Simulation summary

We ran r2SCAN molecular dynamics on the recoil ejection of CuN from the surface of (111)-oriented copper with 4.6 × 10¹⁴ nitrogen atoms/cm² added to its bare surface (8.228 eV outward recoil normal to the surface applied to all of CuN including shared ligands, one trajectory, 8 Cu-Cu, 1 Cu-N, 3 N-Cu bonds to the surface, Cu 0.27 Å below the highest atom, A = 0.66 nm², T = 0 K, fragment tracked as kicked atoms plus retained ligands, lost pieces excluded) and found that its greatest force pulling the departing fragment back is 4.60 eV/Å and its height gained by the departing fragment at the maximum pull-back force is 1.36 Å.
We ran harmonic transition-state theory on optB88-vdW//rev-vdW-DF2 on surface decomposition of MoI3* to MoI2* + I* on the Si termination of Mo5Si3(110) (remark: the same calculation in rev-vdW-DF2 missed its lab check on barriers; close to its periodic image, so may depend on the cell's size; the barrier may be too low, as DFT didn't follow the whole path) and found that its log10(k_f/s⁻¹) at 200 °C is 8.4, its log10(k_f/s⁻¹) at 300 °C is 9.1, its log10(k_f/s⁻¹) at 400 °C is 9.6 and its 300 °C reverse rate constant per site at unit coverages, log10(k/s⁻¹) is 5.2.
We ran HSE06 on r2SCAN+rVV10 geometries on zinc blende AlN with P on 4.17% of the anion sites (stress-free, Al48P2N46 cell) (remark: this method missed its lab check) and found that its computed band gap (counting any defect levels) is 3.26 eV.
We ran r2SCAN-D4/SMD//B3LYP-D4 on the aqueous cleavage of the Si-N bond of Si(OH)F2-NHSiH3 (a cluster model of silicon nitride) by HF with H3PO4 (3 further explicit waters, etchant at 1 mol/L, its parts already together, associative path) (remark: this method missed its lab check; the change with temperature is unreliable; ωB97M-V's Si-N barriers are far below those from measured etch rates) and found that its log10 k (Eyring, per bond, k in s⁻¹, 80 °C, 1 M preassociated etchant) is 7.0 and its log10 k (Eyring, per bond, k in s⁻¹, 160 °C, 1 M preassociated etchant) is 6.2.
When the etch step (*Ge)SiBr3 + HF(g) + H2O(g) → *GeH + H2O(g) + SiBr3F(g) (HF breaking the last Si-Ge back bond, with H2O as the proton's relay) on (111)-oriented germanium in which every top surface atom carries one H atom (simulation cell of 1.25 nm²) is calculated with HSE06-D3(BJ)//r2SCAN+rVV10 (remark: its k-points omit Γ, so the gap may be too wide), the computed pre-reaction bandgap of the thin slab with surface states is 1.82 eV, the E_HOMO (slab, before reaction, vs. vacuum) is -5.16 eV, the slab LUMO energy vs. vacuum before the reaction step is -3.34 eV, the computed thin-slab E_gap incl. surface states after reaction and desorption of any volatile product is 1.82 eV, the top of the slab's occupied states relative to vacuum at the end of the step, with any evolved gas removed is -4.86 eV and the lowest unoccupied eigenvalue of the reacted slab, referenced to the vacuum level, with no gas-phase products present is -3.04 eV.
When diffusion of the pair of substitutional O and a vacancy on N sites along the (10-12) twin boundary in WC-type TaN is calculated with DFT-PBEsol (remark: not checked against measurements; not relaxed in its magnetic state), the migration energy barrier in the [1-210] direction is 3.47 eV, the migration barrier along the easiest direction, referenced to bulk is -0.19 eV and the migration barrier in the easiest direction minus the bulk's, plus the segregation energy is -3.07 eV.
We ran ωB97M-V/SMD//B3LYP-D4 on the aqueous-phase oxidation of the silicon–germanium bond in SiH2(OH)-GeH3 (a model cluster for SiGe) using H2O2 as the oxidant along with HF (3 additional explicit water molecules, 1 M preassociated etchant, stepwise oxidation) (remark: this method missed its lab check; the change with temperature is unreliable; ωB97M-V's barriers for Ge and SiGe are far above those from measured etch rates) and found that its maximum Gibbs energy rise from the reactants or any minimum to a later transition state at 80 °C is 98.9 kJ/mol and its log10 k (Eyring, per bond, k in s⁻¹, 80 °C, 1 M preassociated etchant) is -1.8.
When the reactant complex of the gas-phase abstraction Ru(C2H5)Cp(CO)2 + Br → Ru(CH3CH)Cp(CO)2 + HBr (doublet spin state) is calculated with ωB97X-D3(BJ), the d(C–H) for the bond broken by the reaction is 1.10 Å, the Mayer bond order (MBO) of the C–H bond cleaved during the reaction is 0.94, the separation of the bromine and hydrogen atoms between which the reaction forms a bond is 5.39 Å and the Mayer bond order of the Br–H bond formed in the reaction is 0.00.
We ran DFT (r2SCAN) on B on Ga's site next to O on N's site in wurtzite GaN [P63mc] (charge +1, Cs symmetry, local vibrational mode: the 3rd highest of 10, mostly of atoms other than the defect's B and O) and found that its harmonic vibrational wavenumber is 802 1/cm.
When the reaction Ir(Me-amd)(CO)2* → Ir(CH3NC(CH3)NCH2)(CO)2* + H* on Ir(111) precovered with 7.4 O per nm² (1.61 nm² cell, Me-amd: N,N'-dimethylacetamidinate) is calculated with RPBE//rev-vdW-DF2 (remark: the reactant is unbound in this method, so this means little), the barrier height from the adsorbed reactant to the transition state is 0.20 eV.
When a bilayer of HfSSe (S-Hf-Se from the bottom) in AbC BaC stacking (site order: bottom to top, uppercase = anion) is calculated with optB86b-vdW (remark: not checked against measurements; sensitive to the choice of valence shells), the relative energy ΔE (reference: AbC AcB stacking) is -3.94 meV per unit cell and the d_int (distance between the layers' facing atomic planes) is 3.077 Å.
When the reaction Al(C2H5)3* → Al(C2H5)2* + C2H5* on Al/Ir-terminated IrAl(110) precovered with 2.9 PF3 per nm² (in-plane cell area 1.02 nm²) is calculated with rev-vdW-DF2 (remark: the barrier may be far too high, as the path may not begin at the reactant's lowest pose; the saddle has no imaginary mode on a rigid slab), the TS Al···C distance (bond cleavage) is 2.11 Å, the net Bader charge on the adsorbate in the activated complex is 0.27 e and the ΔZPE‡ (forward) is -0.03 eV.